According to rSCAN, a nanosheet of NbWS₄ (+4% biaxial strain in its plane) has an average DOS within approximately ±0.2 eV of the Fermi level of 0.355 states/eV per atom.

At the PBEsol level, Pd₂GeSi₂ [I4/mmm] shows an average DOS within approximately ±0.2 eV of the Fermi level of 0.321 states/eV per atom.

According to AM05, Ni₄GeSn [P6̄m2] has an average DOS within approximately ±0.2 eV of the Fermi level of 0.630 states/eV per atom.

At the PBE level, γ-TiAl [P4/mmm] shows an average DOS within approximately ±0.2 eV of the Fermi level of 0.910 states/eV per atom, a mean Fermi velocity ⟨v_F⟩ of 3.691 10⁵ m/s and a total energy with respect to the CuPt structure type of -217.1 meV atom⁻¹.

At the PBE level, AuInSTe [R3m] (on the lattice of AuGaSTe) shows an average DOS within approximately ±0.2 eV of the Fermi level of 0.078 states/eV per atom.

According to LDA, TiNb₂TaC₄ [P2/m] (-1.2% biaxial strain in the (100) plane) has an average DOS within approximately ±0.2 eV of the Fermi level of 0.342 states/eV per atom.

At the PBEsol level, MgZrH3 [Cmcm] shows an average DOS within approximately ±0.2 eV of the Fermi level of 0.266 states/eV per atom.

According to LDA, MnCoNi₂ [Pmmm] (-2.4% biaxial strain in the (001) plane) (remark: not the ground state) has an average DOS within approximately ±0.2 eV of the Fermi level of 1.665 states/eV per atom, a mean Fermi velocity ⟨v_F⟩ of 1.942 10⁵ m/s, a spin polarization P close to the Fermi level of -17.72 % and a maximum local spin moment of 0.936 Bohr magnetons.

At the rev-vdW-DF2 level, Sn₅C₄Ge [R3m] (remark: doubtful) shows an average DOS within approximately ±0.2 eV of the Fermi level of 0.162 states/eV per atom.

According to PBEsol, YCuAl [P6̄2m] has an average DOS within approximately ±0.2 eV of the Fermi level of 0.600 states/eV per atom.

At the PBE level, PtPdSi₂ [P2₁/m] shows an average DOS within approximately ±0.2 eV of the Fermi level of 0.235 states/eV per atom.

At the PBEsol level, Ca₂SbPSe₆ [Fm3̄m] shows an average DOS within approximately ±0.2 eV of the Fermi level of 0.680 states/eV per atom.

At the PW91 level, InAlSb₂ [Amm2] (remark: doubtful: it relaxed to a cell whose proportions differ from the given one's by over 8%) shows an average DOS within approximately ±0.2 eV of the Fermi level of 0.392 states/eV per atom and a mean Fermi velocity ⟨v_F⟩ of 8.124 10⁵ m/s.

At the LDA level, ZnCu₂SnO₄ [P4mm] (at 6 GPa) shows an average DOS within approximately ±0.2 eV of the Fermi level of 0.368 states/eV per atom.

At the LDA (VWN)+SOC level, HfTe2 [P-3m1] shows an average DOS within approximately ±0.2 eV of the Fermi level of 0.319 states/eV per atom and a mean Fermi velocity ⟨v_F⟩ of 5.074 10⁵ m/s.

At the PBEsol level, TiMoN2 [P4/mmm] (on the lattice of TiNbN2) shows an average DOS within approximately ±0.2 eV of the Fermi level of 0.620 states/eV per atom.

At the AM05 level, Mn₃PtNi₂Sb₃ [P3m1] (-3% biaxial strain in the (0001) plane) shows an average DOS within approximately ±0.2 eV of the Fermi level of 0.233 states/eV per atom, a spin polarization P close to the Fermi level of 85.15 % and a maximum local spin moment of 3.585 Bohr magnetons.

At the PBEsol level, AgCuIn [I4mm] (+0.5% uniaxial strain along [001]) shows an average DOS within approximately ±0.2 eV of the Fermi level of 0.252 states/eV per atom, a mean Fermi velocity ⟨v_F⟩ of 11.79 10⁵ m/s, a strain energy per atom of 0.104 meV atom⁻¹ and a stress along the uniaxial loading direction (positive for tension) of 0.304 GPa.

At the PBEsol level, GaNbSe4 [P2/m] (on the lattice of GaNbS4) shows an average DOS within approximately ±0.2 eV of the Fermi level of 0.361 states/eV per atom.

According to PBE, neodymium monosulfide [Fm3̄m] (-2.4% uniaxial strain along [001]) has an average DOS within approximately ±0.2 eV of the Fermi level of 1.729 states/eV per atom, a mean Fermi velocity ⟨v_F⟩ of 1.405 10⁵ m/s, a spin polarization P close to the Fermi level of 83.22 %, a maximum local spin moment of 3.332 Bohr magnetons, a strain energy per atom of 7.778 meV atom⁻¹ and a stress along the uniaxial loading direction (positive for tension) of -4.584 GPa.

According to PBEsol, VNF [Cmmm] (remark: not the ground state) has an average DOS within approximately ±0.2 eV of the Fermi level of 0.414 states/eV per atom, a spin polarization P close to the Fermi level of 86.31 % and a maximum local spin moment of 1.042 Bohr magnetons.

According to r2SCAN, TiMo [Pm3̄m] has an average DOS within approximately ±0.2 eV of the Fermi level of 1.728 states/eV per atom, a mean Fermi velocity ⟨v_F⟩ of 4.232 10⁵ m/s and a ΔE relative to Cmmm of 61.29 meV atom⁻¹.

According to PW91, CuNi₃ [I4/mmm] (at 6 GPa) has an average DOS within approximately ±0.2 eV of the Fermi level of 1.158 states/eV per atom, a mean Fermi velocity ⟨v_F⟩ of 2.242 10⁵ m/s, a spin polarization P close to the Fermi level of -65.06 % and a maximum local spin moment of 0.537 Bohr magnetons.

At the WC level, MnCoPdNi [Pmm2] (+2% biaxial strain in the (010) plane, other dimensions held) shows an average DOS within approximately ±0.2 eV of the Fermi level of 0.803 states/eV per atom, a mean Fermi velocity ⟨v_F⟩ of 2.780 10⁵ m/s, a spin polarization P close to the Fermi level of -50.04 % and a maximum local spin moment of 3.341 Bohr magnetons.